Calculated properties

With SG4, we obtain for triclinic TaGaOBr3Cl (P1) (remark: doubtful: it includes the strain energy of another functional's geometry) an enthalpy of mixing ΔH_mix from the C2 end members TaGaOCl4 and TaGaOBr4 of -0.065 meV per atom.